Calculated properties

Crystal, System, Method, Remark, Stable charge with the Fermi level at the VBM of amorphous InGaZn4O7 [e], Stable charge with the Fermi level at the CBM of amorphous InGaZn4O7 [e]
N_O-H complex near the a-Al2O3/a-InGaZn4O7 interface, "in the amorphous InGaZn4O7, 6.4 Å away from interface 1", TASK, one site in one model; shallow levels aren't counted; includes a wider rearrangement of the stack, 4, 0.00
nitrogen on the oxygen site near the interface of a-HfO2 on a-InGaZn4O7, "in the amorphous InGaZn4O7, 2.7 Å away from interface 1", HSE06 hybrid DFT, one site in one model; shallow levels aren't counted; includes a wider rearrangement of the stack, 3, -1